Task: estimate the PET-OMat-S (machine-learned potential) result for half-Heusler ScAuSn (F-43m) (-3% uniaxial strain along [001]).
Answer: strain energy 4.983 meV per atom and uniaxial stress σ (positive in tension) -2.387 GPa

Q: What does BLYP give for In (indium metal) (I4/mmm) (+2% axial strain along [001] at fixed cross-section) (remark: doubtful)?
A: The strain energy is 1.225 meV per atom and the uniaxial stress σ (positive in tension) is 0.457 GPa.

Task: estimate the r²SCAN result for KClF6 (R-3) (+2.25% uniaxial strain along [11-20]).
Answer: strain energy 0.590 meV per atom and uniaxial stress σ (positive in tension) 0.576 GPa

Q: What does GFN1-xTB (tight binding) give for B20 CoSi (P213) (+2.4% uniaxial strain along [110])?
A: The strain energy is 3.777 meV per atom and the uniaxial stress σ (positive in tension) is 4.279 GPa.

Task: estimate the PET-MAD-S 1.6 (machine-learned potential) result for ScAlN2 (P4/mmm) ((001) in-plane biaxial strain of -1.2%).
Answer: strain energy 4.387 meV per atom and average in-plane stress (tensile positive) -6.078 GPa

Task: estimate the MACE-MPA-0 (machine-learned potential) result for CaHfGeO5 (C2/c) ((001) in-plane biaxial strain of +3%, no out-of-plane cell relaxation).
Answer: strain energy 18.00 meV per atom and average in-plane stress (tensile positive) 6.582 GPa

Q: What does GGA-PBEsol give for GaAl5P5As (Cm) ((001) in-plane biaxial strain of +2%, no out-of-plane cell relaxation)?
A: The strain energy is 10.15 meV per atom and the average in-plane stress (tensile positive) is 3.754 GPa.

Q: What does r²SCAN give for AgAlS2 (silver aluminum disulfide) (P3m1) ((10-10) in-plane biaxial strain of +1%, no out-of-plane cell relaxation)?
A: The strain energy is 2.332 meV per atom and the average in-plane stress (tensile positive) is 1.995 GPa.

Task: estimate the r²SCAN result for GeSiO4 (Cmmm) ((001) in-plane biaxial strain of +2%).
Answer: strain energy 9.023 meV per atom and average in-plane stress (tensile positive) 8.593 GPa

Task: estimate the SevenNet-0 (machine-learned potential) result for BaRh3B2 (P6/mmm) ((0001) in-plane biaxial strain of +2%, no out-of-plane cell relaxation).
Answer: strain energy 10.84 meV per atom and average in-plane stress (tensile positive) 5.663 GPa

Q: What does PET-OMat-S (machine-learned potential) give for InAl3P2As2 (Amm2) (uniaxially strained by +2.4% along [100])?
A: The strain energy is 4.050 meV per atom and the uniaxial stress σ (positive in tension) is 2.289 GPa.

Task: estimate the DFT-LDA result for TaMnIrAl (F-43m) (uniaxially strained by -0.75% along [111]).
Answer: strain energy 0.836 meV per atom and uniaxial stress σ (positive in tension) -2.648 GPa

Q: What does MACE-MPA-0 (machine-learned potential) give for SrPbHf2O6 (Imm2) (uniaxially strained by +2% along [001])?
A: The strain energy is 3.688 meV per atom and the uniaxial stress σ (positive in tension) is 4.149 GPa.

Task: estimate the MACE-MPA-0 (machine-learned potential) result for BaSi2 (P4332) (-1% biaxial strain in the (111) plane).
Answer: strain energy 1.802 meV per atom and average in-plane stress (tensile positive) -1.157 GPa

Task: estimate the rev-vdW-DF2 result for PbSb2O6-type calcium metaantimonate ((0001) in-plane biaxial strain of -4.5%).
Answer: strain energy 55.24 meV per atom and average in-plane stress (tensile positive) -14.82 GPa

Q: What does r²SCAN give for Sn4GeTe5 (I4) (+2.25% shear strain between [100] and [001])?
A: The strain energy is -1.841 meV per atom and the shear stress is -0.108 GPa.